DFT results

According to PBEsol, ordered Al0.75In0.25 [I4/mmm, no. 139] has a DOS within ~0.4 eV of EF of 0.407 states/eV per atom.

At the PBEsol level, a neutral Ta vacancy in TaTeF2 [P4/mmm] (32-atom cell) shows a DOS within ~0.4 eV of EF of 0.459 states/eV per atom.

According to MS2, O substituting for C in HfTiCSi [Pmn21] (25% O) has a DOS within ~0.4 eV of EF of 0.461 states/eV per atom.

According to LAK, a neutral Mo vacancy (VMo) (site 2 of 2) in delta-MoN [P63mc, no. 186] (32-atom cell) has a DOS within ~0.4 eV of EF of 0.391 states/eV per atom.

According to PBEsol, a neutral B vacancy (VB) (site 3 of 3) in hP12-WB2 (48-atom cell) has a DOS within ~0.4 eV of EF of 0.278 states/eV per atom.

At the PBE level, Sr3Zn4Sb4 [C2/m, no. 12] shows a DOS within ~0.4 eV of EF of 0.347 states/eV per atom.

At the r2SCAN level, B on the C site (BC) (site 1 of 4) in GeSi4C4Sn [P3m1, no. 156] (1 in 12) shows a DOS within ~0.4 eV of EF of 0.058 states/eV per atom.

At the r2SCAN+rVV10 level, La on the Hf site (LaHf) in HfPt2Se3Te3 [P3m1, no. 156] (1 in 4) (remark: doubtful: the average over energy may be far from the value at the Fermi level itself, and can even change the other way) shows a DOS within ~0.4 eV of EF of 0.206 states/eV per atom.

At the PBE level, a neutral Pd-on-Zn antisite defect (PdZn) (next to 8 Cd, 2 Pt and 2 Zn) in PdPtCd4Zn2 [Pmm2, no. 25] (32-atom cell) shows a DOS within ~0.4 eV of EF of 0.342 states/eV per atom.

At the LAK level, Zr3Ta2C5 [R-3m, no. 166] shows a DOS within ~0.4 eV of EF of 0.240 states/eV per atom.

At the PBEsol level, a neutral In vacancy (VIn) in InGaCuO4 [R3m, no. 160] (28-atom cell) shows a DOS within ~0.4 eV of EF of 0.458 states/eV per atom, a degree of spin polarisation around EF of 10.23 %, a net μ_spin per cell of 2.666 Bohr magnetons and a highest spin magnetic moment among all atomic sites of 0.506 Bohr magnetons.

At the r2SCAN+D3(BJ) level, ordered Sn0.25Ge1.75C [Cm, no. 8] shows a DOS within ~0.4 eV of EF of 0.115 states/eV per atom.